Computed values

MgCdZn2O4 (space group I-42m) by DFT (r2SCAN) => elastic stiffness constant C11 159 GPa, elastic stiffness constant C12 122 GPa, elastic stiffness constant C13 119 GPa, elastic stiffness constant C33 143 GPa, elastic stiffness constant C44 55.9 GPa, elastic stiffness constant C66 59.0 GPa
Mo4Zn5 (space group I4/mmm) by DFT (r2SCAN) => real part of the dielectric constant at a wavelength of 633 nm 6.6, ε2 at 633 nm 23
Rb2Be(SO4)2·2H2O (space group P21/c) by hybrid DFT (HSE06) => calculated Eg 6.99 eV
ErIrSi (space group Pnma) by DFT (r2SCAN) => unscreened Drude plasma energy 2.67 eV, lowest bare plasma energy over all polarisations 2.18 eV, energy of the lowest plasmon mode 18.64 eV, solar-weighted absorptance of an optically thick sample 54 %, luminous transmittance of a 10 nm thick film 32 %, width of the hyperbolic region 0.00 eV
BeICl (space group C2/m) by r²SCAN + SOC => spin splitting ΔEVB 0.00 meV, k-linear spin-splitting coefficient of the valence band 0.00 eV Å, spin-orbit-induced spin splitting in the conduction band 0.00 meV, conduction-band spin-splitting coefficient α 0.00 eV Å
Ca2Ni3IrAs4 (space group P-4m2) by DFT (r2SCAN) => Fermi-level DOS including spin-orbit effects 0.51 per eV per atom
BaYCuSe3 (space group Cmcm) by r²SCAN+rVV10 shifted to the HSE06 gap => index of refraction along a at a wavelength of 589 nm 2.79, b-axis refractive index at 589 nm 2.70, index of refraction for c-polarized light (589 nm) 2.78
Sc2Ni5AlB2 (space group P4/mbm) by DFT (r2SCAN) => distance between the nearest nickel and boron atoms 2.09 Å, distance between the nearest scandium and boron atoms 2.52 Å, distance between the nearest nickel and aluminum atoms 2.55 Å
PdIn3 (space group Pnma) by DFT (r2SCAN) => electronic DOS at the Fermi energy 0.30 per eV per atom
CaPdAu5 (space group I-4m2) by DFT (r2SCAN) => real part of the dielectric constant at a wavelength of 633 nm -8.8, ε2 at 633 nm 18
Cs2I4O11 (space group P21/c) by DFT (r2SCAN) => mean Bader atomic volume of cesium 38.3 Å³, mean Bader atomic volume of iodine 16.0 Å³, mean Bader atomic volume of oxygen 17.2 Å³
InSnVCl6 (space group P312) by r²SCAN+U+rVV10 => distance to the convex hull 137 meV atom⁻¹, mass density 3.16 g/cm³, ΔEf with SOC -1.201 eV atom⁻¹
ordered Bi2Te1.5S1.5 (space group R3m) by r²SCAN+rVV10 shifted to the HSE06 gap => ordinary refractive index at 589 nm 6.06, index of refraction for c-polarized light (589 nm) 5.09
MnPd4Pt2 (space group P1) by DFT (r2SCAN) => average partial charge on manganese by Bader partitioning 1.03 e, average partial charge on palladium by Bader partitioning -0.10 e, average partial charge on platinum by Bader partitioning -0.31 e
Ni2PtS4 (space group Imma) by DFT (r2SCAN) => average volume per atom 16.2 Å^3/atom
La5Pt2O12 (space group C2/m) by DFT (r2SCAN) => mean Bader atomic volume of lanthanum 19.0 Å³, mean Bader atomic volume of platinum 12.4 Å³, mean Bader atomic volume of oxygen 14.5 Å³